Computed values

1. TiC (Fm-3m), diffusion of interstitial chlorine, host C pushed off its site and replaced by Cl in the relaxed initial state: r2SCAN+rVV10 + harmonic transition-state theory on rescaled r2SCAN geometries and vibrations (remark: not checked against measurements; the lowest interstitial has a host atom off its site, which may take a high barrier to reach; the small cell strains the saddle, raising its energy; a lower path may have been missed; most of the impurity would be trapped at vacancies, so a measured diffusivity would be lower) log10 of the diffusivity in m²/s (100 °C) -89.7, log10 of the diffusivity in m²/s (400 °C) -52.6, log10 of the diffusivity in m²/s (800 °C) -35.4, activation energy of diffusion (Arrhenius slope at 400 °C) 6.16 eV, log10 of the diffusion prefactor D0 in m²/s (400 °C) -6.5
2. NbAl<sub>3</sub> (I4/mmm), diffusion of interstitial phosphorus, transport along [001], the axis of lowest mobility: r2SCAN+rVV10 + harmonic transition-state theory on rescaled r2SCAN geometries and vibrations (remark: not checked against measurements; most of the impurity would be trapped at vacancies, so a measured diffusivity would be lower) log10 of the diffusivity in m²/s (100 °C) -17.1, log10 of the diffusivity in m²/s (400 °C) -12.1, log10 of the diffusivity in m²/s (800 °C) -9.8, activation energy of diffusion (Arrhenius slope at 400 °C) 0.82 eV, log10 of the diffusion prefactor D0 in m²/s (400 °C) -5.9
3. MoSi<sub>2</sub> (I4/mmm), diffusion of interstitial boron, along [001], the fastest diffusion direction: r2SCAN + harmonic transition-state theory (remark: not checked against measurements; most of the impurity would be trapped at vacancies, so a measured diffusivity would be lower) log10 of the diffusivity in m²/s (100 °C) -38.5, log10 of the diffusivity in m²/s (400 °C) -24.0, log10 of the diffusivity in m²/s (800 °C) -17.2, activation energy of diffusion (Arrhenius slope at 400 °C) 2.41 eV, log10 of the diffusion prefactor D0 in m²/s (400 °C) -5.9
4. HfB<sub>2</sub> (P6/mmm), diffusion of interstitial oxygen, slowest diffusion direction, parallel to the (001) plane: RPBE + harmonic transition-state theory on rescaled r2SCAN geometries and vibrations (remark: not checked against measurements; most of the impurity would be trapped at vacancies, so a measured diffusivity would be lower) log10 of the diffusivity in m²/s (100 °C) -19.6, log10 of the diffusivity in m²/s (400 °C) -13.8, log10 of the diffusivity in m²/s (800 °C) -11.2, activation energy of diffusion (Arrhenius slope at 400 °C) 0.96 eV, log10 of the diffusion prefactor D0 in m²/s (400 °C) -6.7
5. Ta<sub>2</sub>C (P-3m1), diffusion of interstitial fluorine, along the fastest diffusion direction, in the (001) plane: r2SCAN+rVV10 + harmonic transition-state theory on rescaled r2SCAN geometries and vibrations (remark: not checked against measurements; one saddle of the network is mostly a move of host atoms, with an assumed prefactor) log10 of the diffusivity in m²/s (100 °C) -30.6, log10 of the diffusivity in m²/s (400 °C) -19.7, log10 of the diffusivity in m²/s (800 °C) -14.7, activation energy of diffusion (Arrhenius slope at 400 °C) 1.81 eV, log10 of the diffusion prefactor D0 in m²/s (400 °C) -6.2
6. TiAl (P4/mmm), diffusion of interstitial bromine, slowest diffusion direction, parallel to the (001) plane: r2SCAN+rVV10 + harmonic transition-state theory on rescaled r2SCAN geometries and vibrations (remark: not checked against measurements; run without spin, though r2SCAN would give the crystal moments; most of the impurity would be trapped at vacancies, so a measured diffusivity would be lower) log10 of the diffusivity in m²/s (100 °C) -29.4, log10 of the diffusivity in m²/s (400 °C) -19.0, log10 of the diffusivity in m²/s (800 °C) -14.1, activation energy of diffusion (Arrhenius slope at 400 °C) 1.74 eV, log10 of the diffusion prefactor D0 in m²/s (400 °C) -5.9
7. added helium atom in amorphous Ta<sub>2</sub>N, mean across supercells, quantum tunneling not included: r2SCAN + harmonic transition-state theory (remark: not checked against measurements; a cell of the glass isn't fully settled; the settled glass's own saddles weren't calculated, which makes the barrier unsure; mostly host atoms move at a saddle, so the prefactor is poor; a most stable site has a host atom moved to another place, and a lower one may have been missed; one hop may have a higher saddle; for H in metallic glasses such barriers are mostly above the measured ones; a learned potential made the glass; may be off by several orders of magnitude) log10 of the diffusivity in m²/s (25 °C) -53.6, log10 of the diffusivity in m²/s (100 °C) -44.1, log10 of the diffusivity in m²/s (400 °C) -27.3
8. Ru<sub>2</sub>Al<sub>3</sub> (I4/mmm), diffusion of interstitial phosphorus, transport along [001], the axis of lowest mobility: r2SCAN+rVV10 + harmonic transition-state theory on rescaled r2SCAN geometries and vibrations (remark: not checked against measurements; most of the impurity would be trapped at vacancies, so a measured diffusivity would be lower) log10 of the diffusivity in m²/s (100 °C) -38.1, log10 of the diffusivity in m²/s (400 °C) -23.5, log10 of the diffusivity in m²/s (800 °C) -16.8, activation energy of diffusion (Arrhenius slope at 400 °C) 2.41 eV, log10 of the diffusion prefactor D0 in m²/s (400 °C) -5.5
9. Ni2Si (Pnma), Cl migration by the interstitial mechanism, in the slowest direction, along [001]: PBEsol + harmonic transition-state theory on rescaled r2SCAN geometries and vibrations (remark: not checked against measurements; the small cell strains the interstitial, raising its energy; the small cell strains the saddle, raising its energy; an unconverged hop may be higher; most of the impurity would be trapped at vacancies, so a measured diffusivity would be lower) log10 of the diffusivity in m²/s (100 °C) -17.3, log10 of the diffusivity in m²/s (400 °C) -12.6, log10 of the diffusivity in m²/s (800 °C) -10.4, activation energy of diffusion (Arrhenius slope at 400 °C) 0.78 eV, log10 of the diffusion prefactor D0 in m²/s (400 °C) -6.8
10. IrSi (Pnma), I migration by the interstitial mechanism, at rest I takes a site of Si and pushes that atom out, in the fastest direction, along [001]: RPBE + harmonic transition-state theory on rescaled r2SCAN geometries and vibrations (remark: not checked against measurements; the lowest interstitial has a host atom off its site, which may take a high barrier to reach; the small cell strains the interstitial, raising its energy; the small cell strains the saddle, raising its energy; one saddle of the network is mostly a move of host atoms, with an assumed prefactor; a lower path may have been missed; most of the impurity would be trapped at vacancies, so a measured diffusivity would be lower; reaching this path from the most stable site may cost more) log10 of the diffusivity in m²/s (100 °C) -40.8, log10 of the diffusivity in m²/s (400 °C) -25.8, log10 of the diffusivity in m²/s (800 °C) -18.9, activation energy of diffusion (Arrhenius slope at 400 °C) 2.49 eV, log10 of the diffusion prefactor D0 in m²/s (400 °C) -7.2
11. TaB<sub>2</sub> (P6/mmm), diffusion of interstitial fluorine, transport along [001], the axis of lowest mobility: PBEsol + harmonic transition-state theory on rescaled r2SCAN geometries and vibrations (remark: not checked against measurements; the real crystal is probably full of vacancies, unlike this ideal one; most of the impurity would be trapped at vacancies, so a measured diffusivity would be lower) log10 of the diffusivity in m²/s (100 °C) -22.4, log10 of the diffusivity in m²/s (400 °C) -15.0, log10 of the diffusivity in m²/s (800 °C) -11.5, activation energy of diffusion (Arrhenius slope at 400 °C) 1.23 eV, log10 of the diffusion prefactor D0 in m²/s (400 °C) -5.7
12. Mo<sub>3</sub>Si (Pm-3n), diffusion of interstitial sulfur: r2SCAN + harmonic transition-state theory (remark: not checked against measurements; most of the impurity would be trapped at vacancies, so a measured diffusivity would be lower) log10 of the diffusivity in m²/s (100 °C) -12.7, log10 of the diffusivity in m²/s (400 °C) -10.0, log10 of the diffusivity in m²/s (800 °C) -8.7, activation energy of diffusion (Arrhenius slope at 400 °C) 0.45 eV, log10 of the diffusion prefactor D0 in m²/s (400 °C) -6.6
13. added fluorine atom in amorphous Ru<sub>72</sub>B<sub>28</sub>, mean across supercells, quantum tunneling not included: PBEsol + harmonic transition-state theory on rescaled r2SCAN geometries and vibrations (remark: not checked against measurements; a most stable site has a host atom moved to another place, and a lower one may have been missed; a site's energy may be too low, if the glass itself settled; for H in metallic glasses such barriers are mostly above the measured ones; a learned potential made the glass; may be off by several orders of magnitude) log10 of the diffusivity in m²/s (25 °C) -41.2, log10 of the diffusivity in m²/s (100 °C) -34.3, log10 of the diffusivity in m²/s (400 °C) -22.1
14. TaSi<sub>2</sub> (P6<sub>2</sub>22), diffusion of interstitial boron, along the fastest diffusion direction, in the (001) plane: r2SCAN + harmonic transition-state theory (remark: not checked against measurements; most of the impurity would be trapped at vacancies, so a measured diffusivity would be lower) log10 of the diffusivity in m²/s (100 °C) -33.3, log10 of the diffusivity in m²/s (400 °C) -21.0, log10 of the diffusivity in m²/s (800 °C) -15.3, activation energy of diffusion (Arrhenius slope at 400 °C) 2.05 eV, log10 of the diffusion prefactor D0 in m²/s (400 °C) -5.7
15. TaN (P-6m2), P migration by the interstitial mechanism, at rest P takes a site of N and pushes that atom out, in the fastest direction, within the (001) plane: r2SCAN + harmonic transition-state theory (remark: not checked against measurements; the small cell strains the interstitial, raising its energy; the small cell strains the saddle, raising its energy; a lower path may have been missed; most of the impurity would be trapped at vacancies, so a measured diffusivity would be lower) log10 of the diffusivity in m²/s (100 °C) -58.6, log10 of the diffusivity in m²/s (400 °C) -35.3, log10 of the diffusivity in m²/s (800 °C) -24.6, activation energy of diffusion (Arrhenius slope at 400 °C) 3.85 eV, log10 of the diffusion prefactor D0 in m²/s (400 °C) -6.5
16. Pd (Fm-3m), diffusion of interstitial fluorine: r2SCAN + harmonic transition-state theory (remark: not checked against measurements; run without spin, though r2SCAN would give the crystal moments; most of the impurity would be trapped at vacancies, so a measured diffusivity would be lower) log10 of the diffusivity in m²/s (100 °C) -9.5, log10 of the diffusivity in m²/s (400 °C) -8.0, log10 of the diffusivity in m²/s (800 °C) -7.3, activation energy of diffusion (Arrhenius slope at 400 °C) 0.25 eV, log10 of the diffusion prefactor D0 in m²/s (400 °C) -6.1